compound & system & theory & ω_harm (64-site cell, 1 k-point) [cm⁻¹] \\
\hline
sphalerite (ZnS) & Na_Zn–H_i pair, charge 0, C3v symmetry, local vibrational mode: the 2nd highest of 8, a bend or wag of H across its bond to S, 2-fold degenerate & RPBE at r²SCAN's lattice & 490 \\